Simulation summary

C2H4 adsorbed on H-terminated Si(111), with one H on each top Si atom, coverage 0.87 per nm², reacted: C2H5 (with H from the surface, on Si) by r2SCAN+rVV10 (remark: not checked against measurements; other products may be lower) => ΔE_ads, reactive, from the gas phase (exothermic < 0) -1.61 eV
AlHMe2 adsorbed on fluorinated monoclinic HfO2(-111), with 18.3 F per nm², coverage 0.76 per nm², reacted: split into AlCH3 (on F) and CH4 (unbound), 1 Al-H and 1 Al-C bonds opened and 1 C-H bond formed by r2SCAN+rVV10 (remark: not checked against measurements; counts from the monomer, though the vapour can be largely dimers; the surface is metastable, as it has a lower form; other products may be lower) => ΔE_ads, reactive, from the gas phase (exothermic < 0) -1.90 eV
CF2 adsorbed on α-cristobalite SiO2(101) with 4.9 Si-CH3 per nm², coverage 0.61 per nm², reacted: CHF2 (with H from the surface, on C) by r2SCAN+rVV10 (remark: not checked against measurements; other products may be lower) => ΔE_ads, reactive, from the gas phase (exothermic < 0) -2.82 eV
O3 adsorbed on the hydrogen-terminated Si0.5Ge0.5(100) surface with a (2×1) dimer reconstruction and a single H on each dimer atom, coverage 0.82 per nm², reacted: split into O (on Si) and O2 (on Ge and Si), 1 O-O bond opened by ωB97M-V//r2SCAN+rVV10 (remark: not checked against measurements; one random arrangement of the alloy; other products may be lower) => ΔE_ads, reactive, from the gas phase (exothermic < 0) -8.21 eV
O3 adsorbed on bare Ru(0001), coverage 0.99 per nm², reacted: split into 3 × O (on Ru), 2 O-O bonds opened by r2SCAN+rVV10 (remark: this method missed its lab check) => ΔE_ads, reactive, from the gas phase (exothermic < 0) -10.79 eV
Ir(111) with adsorbed HCl and no other surface species or termination layer, coverage 0.98 per nm², reacted: split into Cl (on Ir) and H (on Ir), 1 Cl-H bond opened by RPBE (remark: the same calculation in r2SCAN+rVV10 missed its lab check; other products may be lower) => ΔE_ads, reactive, from the gas phase (exothermic < 0) -0.67 eV
O3 adsorbed on TiN(111), with a full layer of NH in the places of the next N, coverage 1.08 per nm², reacted: split into O2H (with H from the surface, on Ti) and O (on Ti), 1 O-O bond opened by rev-vdW-DF2 (remark: not checked against measurements; an idealized termination; other products may be lower) => ΔE_ads, reactive, from the gas phase (exothermic < 0) -3.84 eV
AlMe3 adsorbed on bare Ge(100), with buckled dimers (p(2×2)), coverage 0.78 per nm², reacted: split into AlC2H6 (on Ge) and CH3 (on Ge), 1 Al-C bond opened by RPBE-D3//r2SCAN+rVV10 (remark: the same calculation in r2SCAN+rVV10 missed its lab check; counts from the monomer, though the vapour can be largely dimers; other products may be lower) => ΔE_ads, reactive, from the gas phase (exothermic < 0) -1.48 eV